Calculated properties

Within LAK on r2SCAN geometries, InAs (F-43m) with Sn on 3.12% of the As sites (5.6×10²⁰ cm⁻³) (periodic array of neutral dopants, at the undoped r2SCAN+rVV10 lattice, no spin-orbit coupling) (remark: the same calculation in HSE06 missed its lab check) is found to have a calculated band-gap change ΔE_g for jellium hole doping of the pure host to the same carrier concentration of 0.005 eV, an optical band gap widening (undoped host, same hole concentration, jellium background) of 0.357 eV, an optical effective mass of the undoped host with the same number of holes in a jellium background of 0.492 m_e and an unscreened intraband plasma energy ħω_p of the undoped host cell charged with an equal number of holes in jellium of 1.25 eV.

An O atom (neighbours Ga at 1.90 Å (which has 4 O), In at 2.08 Å (7 O), In at 2.25 Å (6 O), In at 2.28 Å (6 O)) in amorphous In-Ga mixed oxide with a molar In-to-Ga ratio of 1:2 (quenched structure 7, no defects, broadening of 1 eV, energy axis shifted so the ZnO peak matches experiment) was studied in r2SCAN with half a core hole (remark: such values missed their lab check; a learned potential made the glass), where its X-ray absorption onset E_onset at the O K edge (0.25 Mb criterion) equals 532.66 eV, its centroid energy of the O K-edge absorption spectrum between 528 and 548 eV equals 538.62 eV, its X-ray absorption peak energy E_p (O K edge, 1st of 2 peaks) equals 534.1 eV and its O K-edge NEXAFS peak energy (2nd peak out of 2) equals 537.2 eV.

Within PBEsol on r2SCAN geometries, Zn impurity in MoP (space group #187) (rich limits from the elemental reference phases or the onset of spontaneous vacancy formation, neglecting secondary compound phases) (remark: the same calculation in r2SCAN missed its lab check; this route is in doubt) is found to have an equilibrium activation energy for diffusion by the Mo vacancy mechanism, relative to its most stable site (Mo-rich limit) of 8.38 eV and an activation energy for Mo-vacancy-mediated diffusion at equilibrium under P-rich conditions, referenced to the most stable site of 4.64 eV.

the gas-phase dissociative ionization e⁻ + AuMe(PMe3) → Au(PMe3) + CH3⁺ + 2 e⁻ was studied in CCSD(T)//ωB97X-D3(BJ) (remark: not checked against measurements), where its thermodynamic threshold energy at 0 K equals 13.06 eV.

The band of the O-H stretch of OH bonded to Si (mixed with the O-H stretch of weakly hydrogen-bonded OH bonded to Si; the lower in wavenumber of 2 such; one mode per cell) at the reacting site before the step La-O-H* + HfCl4 → La-O-HfCl3* + HCl (earlier: LaCp3 binds at O-H and loses Cp as CpH, then H2O replaces the grafted group's Cp with OH, releasing CpH (twice)) on Q³ α-cristobalite SiO2(101) surface (4.9 SiOH nm⁻²) (simulation cell of 1.6 nm²) was studied in r2SCAN+rVV10 (remark: other bonds also changed, which the equation doesn't show), where its average bond length for the stretching mode equals 0.965 Å, its bond-projected interatomic force constant in Cartesian coordinates equals 48.8 eV/Å² and its fraction of the band's vibrational character from the assigned motion equals 59 %.

Os_Al in wurtzite AlN (charge +3, spin 1, about C3v symmetry, nucleus: N with 4 Al at 1.86 to 1.91 Å, 3.7 Å from the atom with the most spin, mean of 6 alike) was studied in DFT-HSE06, where its ¹⁴N Fermi contact hyperfine constant equals 0.65 MHz, its ¹⁴N dipolar HFCC A_dip (A∥ = A_iso + 2A_dip) equals 0.25 MHz, its ¹⁴N nuclear quadrupole coupling constant equals 0.12 MHz, its asymmetry of the EFG tensor equals 0.38, its N↑ − N↓ in the atom's Voronoi cell equals 0.008 electrons and its spin-up minus spin-down s occupation in the atom's PAW sphere equals 0.001 electrons.

the H-abstraction step of adsorbed Mo((CH3)3CN)2(N(CH3)2)2 on Mo(110) at an Al areal density of 14.3 nm⁻², yielding Mo((CH3)3CN)2(CH3NCH2)(N(CH3)2)* and H* (A = 1.75 nm²) was studied in rev-vdW-DF2 (remark: this method missed its lab check on clean surfaces' barriers), where its activation barrier relative to the adsorbed reactant equals 1.16 eV, its E_TS relative to the gas-phase reactant equals -0.92 eV and its ΔE_TS relative to the clean surface (gas-phase reference for both) equals 3.35 eV.

Within r2SCAN on r2SCAN+rVV10 geometries, a surface Ti atom (bonded to 5 N, and to Cl of the adsorbate; 0.1 Å below the adsorbate-free surface's top heavy atom; one of 2 alike) beside reacted SiMe2Cl2 (split into C2H6ClSi (on Ti) and Cl (on Ti)) on clean TiN(100) (adsorption density 0.86 nm⁻²) (remark: other products may be lower) is found to have an atoms-in-molecules (AIM) charge on Ti in the ground state of 1.87 e, a Bader charge on core-ionised Ti, counting the hole's positive charge of 1.49 e and a peak-to-peak variation of the initial-state titanium 2p3/2 shift among like atoms of 0.28 eV.

a single Cl adatom on Ru(10-10) was studied in DFT-PBEsol (remark: the same calculation in r2SCAN+rVV10 missed its lab check on barriers), where its adatom migration barrier for hopping in the most favorable direction equals 0.411 eV.

an As dangling bond backed by one each of Al, Ga and In, with an O atom added, near the interface of Al2O3 on As-terminated In0.5Ga0.5As(001) (within In0.5Ga0.5As at 0.8 Å from interface 2, formed by Al2O3 and the lower In0.5Ga0.5As(001) surface terminated by arsenic) was studied in DFT-HSE06 (remark: one site in one model; the carrier is trapped on other atoms nearby; the site was built around H, so may be tight; a lower structure may be missing; the passivant also bonds to other atoms; not checked against measurements), where its O binding energy at fixed charge state q = 0 (free-atom reference, positive = bound) equals 5.90 eV.

Within HSE06 on r2SCAN geometries, an In atom (bonded to 5 O; to 6 O without the defect; 2.39 Å from the defect) at an O vacancy with one H 3.4 Å away (charge -1; as H on metal; the missing O was bonded to 3 In and 1 Zn; the metals nearest to the vacant site are In at 1.7 Å, In at 2.0 Å, In at 2.4 Å, In at 2.5 Å and Zn at 3.7 Å) in amorphous In-Zn mixed oxide with a molar In-to-Zn ratio of 5:1 (remark: such values missed their lab check, which had only other elements; a learned potential made the glass; the structure isn't a minimum in HSE06; it may ionize in a larger cell; metals trap two of the electrons, and in HSE06 such forms are almost never as stable as charge +1) is found to have a ¹¹⁵In quadrupolar coupling constant C_Q of 333 MHz.

Within DFT-r2SCAN, diffusion of the pair of substitutional Mn and a vacancy on Si sites along the Σ11 (113)[1-10] symmetric tilt grain boundary in fluorite NiSi2 (remark: not checked against measurements) is found to have a migration energy along [1-10] of 2.22 eV, a migration energy along [33-2] of 2.59 eV, a lowest-direction migration energy relative to bulk of 0.80 eV and a migration barrier in the easiest direction minus the bulk's, plus the segregation energy of 0.06 eV.

Within PBE0-D3(BJ) on r2SCAN+rVV10 geometries, the reaction Si-OH + CH3OH → Si-OCH3 + H2O of one molecule with one Si-OH bond in a-SiO2 with OH:Si = 1:6 (Si36O75H6 cell) (one representative site: d(Si–O) = 1.61 Å, ∠Si–O–H = 127°, attacked Si neighbors 4 O, leaving O neighbors 1 H + 1 Si) (remark: not checked against measurements; the glass is a bond-switching model) is found to have a relative energy ΔE of the reactant complex (free gas + empty glass = 0) of -0.45 eV.

an Ga atom occupying an Ta site in amorphous Ru37Ta37N26 (site average) was studied in DFT-r2SCAN (remark: a learned potential made the glass), where its Ga Bader charge equals 0.52 e, its atoms-in-molecules (AIM) volume of Ga equals 12.7 Å3, its local moment on the Ga atom equals 0 μ_B and its d_NN of Ga equals 2.18 Å.

The (Ge_Al + C_O) complex in corundum (Al2O3) (charge-state-specific ground-state geometry) was studied in DD-r2SCAN (remark: the supercell may bias an open shell's anisotropy; not checked against measurements), where its dE_f/dε_∥ ((001) biaxial strain, tension positive, charge state +1, E_F = E_VBM) equals -78 meV/%, its rate of change of the formation energy with uniaxial-stress tensile strain along [100], q = +1, Fermi energy at the valence band edge, lowest value over orientations equals -41 meV/% and its maximum strain derivative of the defect formation energy over orientations, uniaxial tension along [100], charge state +1, Fermi level at the VBM equals -13 meV/%.

H_O (one H on an O site) in amorphous In-W-Zn oxide with In:W:Zn = 3:1:2 (site average) was studied in HSE06 (relaxed in HSE06) + transition-state theory with r2SCAN prefactors (remark: a learned potential made the glass; not checked against measurements), where its common logarithm of the jump frequency in s⁻¹ for the lowest-barrier H migration step among metal cations, charge state +1, at 100 °C equals -4.9, its common logarithm of the jump frequency in s⁻¹ for the lowest-barrier H migration step among metal cations, charge state +1, at 250 °C equals 0.1 and its common logarithm of the jump frequency in s⁻¹ for the lowest-barrier H migration step among metal cations, charge state +1, at 400 °C equals 2.9.

Within B2GP-PLYP-D3(BJ)//ωB97X-D3(BJ), gaseous CoCp(CO)(thf) (name: carbonyl(cyclopentadienyl)(tetrahydrofuran)cobalt) (remark: the singlet is spin-contaminated, so the true gap may differ much; a ground state's spin is unsure; spin-contaminated) is found to have a ΔE_elec(singlet − triplet) of -0.58 eV.

Within TASK on r2SCAN+rVV10 geometries, a shorted FeCAP made of (001)-oriented Pca21 Hf0.5Zr0.5O2 and Mo(110) electrodes (8 cation layers thick, ordered alloy, bcc Mo strained to match the film, abrupt single-domain model, polarization referenced to cubic fluorite, top interface with all outermost cations replaced by Y and 1/2 O removed per outermost cation, polarization pointing toward that interface) (remark: not checked against measurements) is found to have an n-type Schottky barrier shift at the top interface with respect to the stoichiometric case of -0.74 eV.

Within DFT-r2SCAN, an O atom (bonded to 2 Ga and 1 Zn; to 3 Ga and 1 Zn without the defect; 2.66 Å from the defect) at an O vacancy holding one H (charge -1; as H on metal; the missing O was bonded to 1 In, 2 Ga and 1 Zn; nearest metals Zn at 1.9 Å, Ga at 1.9 Å, In at 2.5 Å, Ga at 2.9 Å and Ga at 3.1 Å) in amorphous InGaZnO4 (remark: such values missed their lab check; a learned potential made the glass; it may ionize in a larger cell; metals trap two of the electrons, and in HSE06 such forms are almost never as stable as charge +1; includes a lasting rearrangement of the glass) is found to have an electric quadrupole coupling constant C_Q of the O-17 nucleus of 4.19 MHz and an asymmetry η_Q of the quadrupole coupling tensor of 0.45.

Within r2SCAN+rVV10//rev-vdW-DF2, the reaction Co(acac)2* → Co(acac)* + acac* on Si-terminated CoSi2(111) precovered with 2.7 N(CH3)2 per nm² (1.49 nm² cell, acac: acetylacetonate) (remark: the same calculation in rev-vdW-DF2 missed its lab check on clean surfaces' barriers; may be bound too weakly, as this method favours another spin; the top lies below the separated reactants or products) is found to have an activation barrier relative to the adsorbed reactant of -0.17 eV, an E_TS relative to the gas-phase reactant of -1.52 eV and a ΔE_TS relative to the clean surface (gas-phase reference for both) of 0.11 eV.

A surface Al atom (bonded to 6 Al, and to O of the adsorbate; 0.4 Å above the adsorbate-free surface's top heavy atom) beside intact adsorbed AlMe2(OiPr) on clean (111) surface of aluminum (adsorption density 0.91 nm⁻²) was studied in PBEsol ΔSCF on r2SCAN+rVV10 geometries (remark: its lab check passed, but had no case like this), where its Al 2p3/2 BE (vs. E_F, one-point calibration to experiment) equals 73.14 eV and its Al 2p3/2 binding energy shift relative to the substrate peak equals 0.50 eV.

A pair of substitutional copper (replacing rhodium) and interstitial carbon atoms in Rh (space group #225) (supercell, N_sites = 108) was studied in RPBE on rescaled r2SCAN geometries (remark: not checked against measurements), where its E_bind for the most energetically favourable geometry found (positive if bound) equals 0.141 eV.

Within LAK on r2SCAN geometries, a Zn atom (bonded to 4 O; 3.76 Å from the defect) at an O vacancy (charge +2; the missing O was bonded to 4 Zn; nearest metals Zn at 1.9 Å, Zn at 2.1 Å, Zn at 2.4 Å, Zn at 2.9 Å and Zn at 2.9 Å) in amorphous In-Zn mixed oxide with a molar In-to-Zn ratio of 1:3 (remark: such values missed their lab check; a learned potential made the glass) is found to have a ⁶⁷Zn NMR quadrupolar coupling parameter C_Q of -12.3 MHz.

Within rev-vdW-DF2, an ordered monolayer of the alcohol C8H18O (R-OH → RO* + H*, R = octyl, H* on a surface anion) on pristine (010) surface of β-Ga2O3 (3-molecule cell, 4.37 molecules/nm²) (remark: this kind of calculation missed its lab check) is found to have a film thickness from the topmost atom of the uncoated substrate to the topmost atom of the monolayer, ignoring hydrogen of 9.1 Å.

A Si atom (in C3H9Si; bonded to 3 C, and to O of the surface) of reacted SiMe3Cl (split into C3H9Si (on O) and Cl (on Zr)) on hydroxylated monoclinic ZrO2(001), with 7.5 bridging OH per nm² (coverage 0.93 per nm²) was studied in PBEsol ΔSCF on r2SCAN+rVV10 geometries (remark: its lab check passed, but had no case like this; other products may be lower), where its binding energy E_b of the silicon 2p3/2 level with respect to the vacuum level of the surface without adsorbates (calibrated to one measured line) equals 105.69 eV.

Within RPBE//rev-vdW-DF2, the elementary step SiH2I2* → SiH2I* + I* on tetragonal MoSi2(112) (Si termination) with CO pre-adsorbed at 9.7 per nm² (A = 1.24 nm²) (remark: the layer has a lower arrangement that the search missed; the barrier may be too high, as the path starts above the reactants' lowest state; the surface itself rearranges; counts from the reactant's rearranged layer; the top may be too high, as its layer is in a higher form than the reactant's; may include a further rebuilding of the surface) is found to have an E_TS relative to the gas-phase reactant of 2.87 eV.

Within optB88-vdW//rev-vdW-DF2, the reaction TaCl5* → TaCl4* + Cl* on Si-terminated TaSi2(10-12) precovered with 13.8 H per nm² (1.53 nm² cell) (remark: the same calculation in rev-vdW-DF2 missed its lab check on clean surfaces' barriers; the surface itself rearranges; any barrier to entering the layer is left out) is found to have an E_TS relative to the gas-phase reactant of -0.17 eV.

An O atom (neighbours In at 2.10 Å (which has 5 O), In at 2.15 Å (5 O), In at 2.18 Å (4 O); 2.34 Å from the defect) at an O vacancy with one H 3.6 Å away (charge -1; as H on metal; the missing O was bonded to 2 In, 1 Ga and 1 Zn; the metals nearest to the vacant site are Zn at 1.8 Å, In at 1.8 Å, Zn at 2.5 Å, In at 2.7 Å and In at 3.5 Å) in amorphous In-Ga-Zn oxide (In:Ga:Zn = 4:1:1) was studied in r2SCAN ΔSCF (remark: not checked against measurements; a learned potential made the glass; it may ionize in a larger cell; metals trap two of the electrons, and in HSE06 such forms are almost never as stable as charge +1; without the cell's charged background, about 0.2 eV higher per unit of positive charge), where its XPS chemical shift ΔE_b of the O 1s level relative to its mean in the defect-free film equals -0.96 eV.

Within DFT (LDA), a bilayer of α-In2Se3-type Al2Te3 (fourfold side down) sliding from AbBcA BaAcB to AbBcA CbBaC stacking (sites lettered from the bottom, anions in capitals) (remark: not checked against measurements; rough, as the gap is nearly or fully closed; a change to the β form may be easier than sliding) is found to have a sliding barrier (out of AbBcA BaAcB stacking) of 21.53 meV per unit cell, a sliding barrier per area (out of AbBcA BaAcB stacking) of 1.527 meV/Å² and a sliding barrier (out of AbBcA CbBaC stacking) of 21.29 meV per unit cell.

Within RPBE on rescaled r2SCAN geometries, a freestanding (001) thin film (t = 1.78 nm) of TiSi2 (space group #63) (10 atomic layers thick, [1-10] transport direction, T = 300 K) (remark: not checked against measurements) is found to have a width-normalised ballistic conductance for a chemical potential shift of -0.2 eV of 5.80 G₀/nm, a width-normalised ballistic conductance for a chemical potential shift of -0.1 eV of 4.35 G₀/nm, a width-normalised ballistic conductance for a chemical potential shift of +0.1 eV of 2.89 G₀/nm and a width-normalised ballistic conductance for a chemical potential shift of +0.2 eV of 3.82 G₀/nm.

Within r2SCAN+rVV10, the antipolar Pbca phase of HfO2 with uncompensated oxygen vacancies at 3.12% of the oxygen sites (coherent with the polar phase's (111) plane at 0% biaxial strain, in its own energetically preferred orientation, Hf32O62 simulation cell) is found to have a mean Bader net atomic charge on hafnium of 2.65 e and a mean Bader net atomic charge on oxygen of -1.37 e.

solid Sn(S2CNEt2)4 (molecular crystal, space group C2/c, 2 formula units per primitive cell) was studied in PBE0-D4//rev-vdW-DF2 (remark: the same calculation in rev-vdW-DF2 missed its lab check on differences between like compounds), where its electronic energy change on sublimation (no vibrational terms) equals 225.5 kJ/mol, its enthalpy of sublimation at 298 K equals 221.4 kJ/mol and its dispersion component (D4) of the static energy of sublimation equals 228.3 kJ/mol.